Computed values

Na2BaGeSSe3 (Cm) (+2% (001) biaxial strain) was studied in r2SCAN meta-GGA, where its m_e* equals 0.51 m₀.
Within SOGGA, hexagonal WO3 (P6/mmm) (+3.38% shear strain between [1-100] and [0001]) is found to have a m_e* of 0.24 m₀. Experiment gives unstrained WO3 (P21/c) an electron mass of 0.9 m_e (298 K, approximate value).
NaTl2SbO4 (I-4) was studied in DFT (PBEsol) (remark: doubtful), where its m_e* equals 0.72 m₀.
Tl2NaKCl8 (I-4) (-1% [100] uniaxial strain) was studied in PBEsol+D3(BJ), where its m_e* equals 0.54 m₀.
Within DFT (PBEsol), MgPb5Se3S3 (P4/mmm) (remark: doubtful: the gap is so narrow that the bands may be inverted) is found to have a m_e* of 0.21 m₀.
cadmium cyanamide (R-3m) (-1.6% (0001) biaxial strain) was studied in vdW-DF-cx, where its m_e* equals 0.69 m₀.
GaBr2I (C2/m) (at 6 GPa) was studied in HLE16, where its m_e* equals 2.98 m₀.
HfBaSb2O8 (C2/m) ((001) in-plane biaxial strain of +1.5%, no out-of-plane cell relaxation) was studied in HSE06 hybrid DFT, where its m_e* equals 0.47 m₀.
Within BEEF-vdW, Ga7AlTeSe7 (P3m1) is found to have a m_e* of 0.16 m₀.
C4H10 (P21/c) (at 3 GPa) was studied in SCC-DFTB+LJ (tight binding) (remark: doubtful), where its m_e* equals 1.02 m₀.
alpha-nitrogen (Pa-3) (at p = 2 GPa) was studied in mTASK (remark: doubtful: the differences between the cells may be largely numerical noise or rounding), where its m_e* equals 1.70 m₀.
Within DFT (PBEsol), Pb4CaO5 (I4/m) is found to have a m_e* of 0.17 m₀.
Pb4CdSeTe4 (Imm2) was studied in DFT (PBEsol), where its m_e* equals 0.21 m₀.
AuLaCaSSe2 (Cmcm) (at p = 4 GPa) was studied in r2SCAN meta-GGA, where its m_e* equals 0.29 m₀.
Within TASK, Na3AuTe2 (I4132) is found to have a m_e* of 0.35 m₀.
Within r2SCAN+rVV10, TiAg2Br6 (R-3) (remark: doubtful) is found to have a m_e* of 1.58 m₀.
Within r2SCAN meta-GGA, α-boron (R-3m) (ε = +1.6% along [11-20], all other strain components zero) is found to have a m_e* of 0.63 m₀. Experimentally, unstrained B (β-rhombohedral, R-3m) has an electron mass of 4.5 m_e.
Within r2SCAN meta-GGA, Sr3N2 (C2/m) (-1.5% uniaxial strain along [100]) is found to have a m_e* of 0.26 m₀.
Within OFR2, scheelite-type YVO4 (I41/a) (remark: doubtful) is found to have a m_e* of 3.05 m₀.
GaInCu2O4 (R-3m) was studied in r2SCAN meta-GGA, where its m_e* equals 0.52 m₀.
Within r2SCAN meta-GGA, ZnBa3P2O (P4/mmm) (at p = 3 GPa) (remark: doubtful) is found to have a m_e* of 0.45 m₀.
CIN (R3m) was studied in TASK (remark: doubtful), where its m_e* equals 0.92 m₀.
Within DFT (PBEsol), diindium tritelluride (I41md) is found to have a m_e* of 0.38 m₀. As measured, In2Te3 (α, cubic, F-43m) has an electron mass of 0.7 m_e.
YSc3Se3S3 (R3) was studied in r2SCAN meta-GGA, where its m_e* equals 1.19 m₀.